Task: estimate the r2SCAN result for Cl segregated at the Σ9 (221)[1-10] symmetric tilt grain boundary in bcc Mo (substitutional at the most compressed Mo site, one solute per 0.89 nm²) (remark: this method missed its lab check).
Answer: impurity segregation energy with respect to the substitutional position in bulk Mo (negative = attractive) -2.37 eV

Task: estimate the r2SCAN+rVV10//rev-vdW-DF2 result for cleavage of chlorine from surface-bound SiClI3, with SiI3 and Cl both staying adsorbed, on tetragonal WSi2(112) terminated by silicon (remark: the same calculation in rev-vdW-DF2 missed its lab check).
Answer: ETS relative to the gas-phase reactant -0.55 eV

Q: What does harmonic transition-state theory on optB88-vdW//rev-vdW-DF2 give for the reaction SiHCl3* → SiHCl2* + Cl* on Ru(0001) (remark: the same calculation in rev-vdW-DF2 missed its lab check on barriers; it probably has a faster way to split; the saddle is mainly another motion than the bond's breaking; further bonds break past the saddle)?
A: The log10 of the forward rate constant in s⁻¹ at 200 °C is 10.0, the log10 of the forward rate constant in s⁻¹ at 300 °C is 10.4, the log10 of the forward rate constant in s⁻¹ at 400 °C is 10.8, the log10 of the reverse rate constant in s⁻¹ at 300 °C, per site at unit coverages is -12.1 and the log10 of the reactive sticking coefficient at 300 °C is -1.0.

Q: What does PBEsol ΔSCF on r2SCAN+rVV10 geometries give for an O atom (bonded to H and C, and to Ir of the surface; donating an H bond to O) of intact adsorbed acetylacetone (enol) on Ir(111)-(2×2)-O (θ = 1/4, fcc sites) (at a coverage of 0.98/nm²) (remark: its lab check passed, but had no case like this; a bond of the surface opens)?
A: The binding energy Eb of the oxygen 1s level with respect to the Fermi energy after calibration to one experimental line is 531.60 eV.

Task: estimate the DD-RSH-CAM result for the In_Ce defect in cubic ceria.
Answer: dNN(In–O) at q = +2 2.11 angstrom, off-center distance of the In dopant, charge state +2 0.46 angstrom, dNN(In–O) at q = +1 2.11 angstrom, off-center distance of the In dopant, charge state +1 0.35 angstrom, dNN(In–O) at q = -1 2.34 angstrom and off-center distance of the In dopant, charge state -1 0.00 angstrom

Task: estimate the ωB97M-V//PBE0-D3(BJ) result for the gas-phase reaction SnH2(PMe3) → SnH2 + PMe3 (remark: not checked against measurements).
Answer: bond dissociation energy at 298 K (as an enthalpy) 110.7 kJ mol⁻¹, Gibbs energy change on reaction at 298 K and 1 bar 70 kJ mol⁻¹, Gibbs energy change on reaction at 500 K and 1 bar 42 kJ mol⁻¹ and Gibbs energy change on reaction at 700 K and 1 bar 14 kJ mol⁻¹

Task: estimate the harmonic transition-state theory on optB88-vdW//rev-vdW-DF2 result for (CH3)3CNH* → CH3C(CH3)NH* + CH3* on N/Ti-terminated TiN(100) (remark: the same calculation in rev-vdW-DF2 missed its lab check on barriers).
Answer: log10 of the forward rate constant in s⁻¹ at 200 °C -2.7, log10 of the forward rate constant in s⁻¹ at 300 °C 0.1, log10 of the forward rate constant in s⁻¹ at 400 °C 2.0 and log10 of the reverse rate constant in s⁻¹ at 300 °C, per site at unit coverages 3.3

Task: estimate the PBEsol result for the Σ57 (227)[1-10] symmetric tilt grain boundary in CsCl-type RuAl (remark: not checked against measurements).
Answer: excess energy of the grain boundary per unit area 1.841 J/m2

Q: What does HSE06 on r2SCAN geometries give for an O atom (bonded to 2 In and 1 Ga; 3.60 Å from the defect) at interstitial H (charge +1; as a hydroxyl; nearest metals Zn at 2.3 Å, Ga at 2.4 Å, Zn at 2.8 Å, In at 3.0 Å and Ga at 3.1 Å) in amorphous InGaZnO4 (remark: such values missed their lab check; a learned potential made the glass; the structure isn't a minimum in HSE06; includes a lasting rearrangement of the glass)?
A: The ¹⁷O quadrupolar coupling constant C_Q is 4.23 MHz.

Task: estimate the scalar-relativistic r2SCAN result for the N–Ge pair (neutral atoms, isolated) (lowest-energy spin-unrestricted solution found).
Answer: total spin squared ⟨S²⟩ at an interatomic distance of 0.4 Å 0.75, total spin squared ⟨S²⟩ at an interatomic distance of 0.45 Å 0.75, total spin squared ⟨S²⟩ at an interatomic distance of 0.5 Å 0.75, total spin squared ⟨S²⟩ at an interatomic distance of 0.6 Å 0.75, total spin squared ⟨S²⟩ at an interatomic distance of 0.7 Å 0.75 and total spin squared ⟨S²⟩ at an interatomic distance of 0.8 Å 0.75

Task: estimate the r2SCAN-D4/SMD//B3LYP-D4 with no outer waters result for the aqueous equilibrium [Ru(H2O)6]³⁺ + CH3O3S⁻ ⇌ [Ru(CH3O3S)(H2O)5]²⁺ + H2O (ligand, in any protonation state: methanesulfonate) (remark: the same calculation in ωB97M-V/SMD missed its lab check; the method's mean absolute error on like measurements is 8.8 log units).
Answer: decadic logarithm of the complexation constant at 25 °C 7.6

Q: What does harmonic transition-state theory on r2SCAN+rVV10//rev-vdW-DF2 give for the surface dissociation step Al(C2H5)3Cl* + * → Al(C2H5)3* + Cl* on Al/Co-terminated CoAl(110) (remark: the same calculation in rev-vdW-DF2 missed its lab check on barriers; the slab's lower magnetic state isn't used)?
A: The log10 of the forward rate constant in s⁻¹ at 200 °C is 12.4, the log10 of the forward rate constant in s⁻¹ at 300 °C is 12.4, the log10 of the forward rate constant in s⁻¹ at 400 °C is 12.5 and the log10 of the reverse rate constant in s⁻¹ at 300 °C, per site at unit coverages is 8.6.

Q: What does HISS give for a near-interface Si vacancy in SiO2/Si(110) (depth 2.9 Å in Si (interface 1), site coordinated by 4 Si) (remark: one site in one model; a nearby site is lower; a lower state of another sort isn't counted; the same calculation in HSE06 missed its lab check)?
A: The +1/0 trap level above the silicon valence band edge is 0.16 eV.

Task: estimate the r2SCAN+rVV10 result for the reaction N-H* + HfCl4 → N-HfCl3* + HCl (first ligand exchange) on aminated monoclinic HfO2(001), with 3.8 bridging NH2 and 3.8 bridging OH per nm² (1.06 nm² simulation cell) (remark: other bonds change too).
Answer: Bader charge of reacting N (TS) -1.53 e, Bader charge of reacting H (TS) 0.37 e, Bader charge of reacting Hf (TS) 2.50 e and Bader charge of reacting Cl (TS) -0.41 e

Q: What does B3LYP-D4/C-PCM give for the second transition state in the aqueous cleavage of the Si-Si bond of Si(SiH3)2(OH)-SiH3 (a cluster model of silicon) by HF (4 further explicit waters, etchant at 1 mol/L, associative path; at this point: Si-Si breaks)?
A: The Si–Si_LG distance (LG: leaving group) is 3.478 angstrom and the magnitude of the imaginary vibrational frequency is 122 cm-1.

Task: estimate the HSE06 result for a Sn_Si-v_Si pair in diamond cubic silicon (charge -1, spin 1/2, about C2h symmetry, nucleus: Si with 4 Si at 2.36 to 2.38 Å, 6.69 Å from the atom with the most spin, mean of 2 alike) (remark: sensitive to the k-mesh).
Answer: Voronoi spin population of the atom -0.005 electrons, integrated s spin density inside the atomic PAW sphere -0.001 electrons and p-orbital spin population in the atom's PAW sphere -0.002 electrons